{"formula": "CoGePd₃Si₃", "sg": "Pm", "case": "(001) in-plane biaxial strain of +1%", "xc": "PBEsol", "d_max from Ge to its first coordination shell [Å]": 2.551, "out-of-plane strain ε⊥ for the (001) orientation [%]": -1.047}
{"formula": "Ge₂N₄Si", "sg": "Cc", "case": "(100) in-plane biaxial strain of -1.5%", "xc": "PBEsol", "d_max from Ge to its first coordination shell [Å]": 1.870, "out-of-plane strain ε⊥ for the (100) orientation [%]": 1.157}
{"formula": "Ge₂Lu", "sg": "Cmmm", "case": "(100) in-plane biaxial strain of -1%", "xc": "r2SCAN", "d_max from Ge to its first coordination shell [Å]": 2.939, "out-of-plane strain ε⊥ for the (100) orientation [%]": 0.584}
{"formula": "GeMoSi₇W₃", "sg": "Cm", "case": "(001) in-plane biaxial strain of +2.4%", "xc": "r2SCAN", "d_max from Ge to its first coordination shell [Å]": 2.728, "out-of-plane strain ε⊥ for the (001) orientation [%]": -0.990}
{"formula": "GeNi₂Si", "sg": "Pmc2₁", "case": "uniaxial [100] strain of +3%", "xc": "PBEsol", "d_max from Ge to its first coordination shell [Å]": 2.428, "avg. transverse strain εT [%]": -1.283}
{"formula": "Co₈Ge₃Si", "sg": "Imm2", "xc": "PBEsol", "d_max from Ge to its first coordination shell [Å]": 2.587}
{"formula": "CoGeNi₃Si₃", "sg": "Pm", "case": "(001) in-plane biaxial strain of +1%", "xc": "PBEsol", "d_max from Ge to its first coordination shell [Å]": 2.685, "out-of-plane strain ε⊥ for the (001) orientation [%]": -0.984}
{"formula": "Ge4OS3", "sg": "Pm", "case": "-1.6% uniaxial strain along [010]", "xc": "rev-vdW-DF2", "d_max from Ge to its first coordination shell [Å]": 2.540, "avg. transverse strain εT [%]": 0.806}
{"formula": "GeSi", "sg": "Pmma", "case": "(100) in-plane biaxial strain of +2.4%", "xc": "PBEsol", "d_max from Ge to its first coordination shell [Å]": 2.461, "out-of-plane strain ε⊥ for the (100) orientation [%]": -1.035}
{"formula": "GePt₄Si₃", "sg": "Pmn2₁", "case": "(010) in-plane biaxial strain of +2.4%", "xc": "PBEsol", "d_max from Ge to its first coordination shell [Å]": 2.970, "out-of-plane strain ε⊥ for the (010) orientation [%]": -2.344}
{"formula": "Ge2SSe", "sg": "Pmn21", "xc": "rev-vdW-DF2", "d_max from Ge to its first coordination shell [Å]": 2.602}
{"formula": "Ge₇Ni₇PtSi", "sg": "Cm", "case": "(001) in-plane biaxial strain of +1.6%", "xc": "PBEsol", "d_max from Ge to its first coordination shell [Å]": 2.838, "out-of-plane strain ε⊥ for the (001) orientation [%]": -1.768}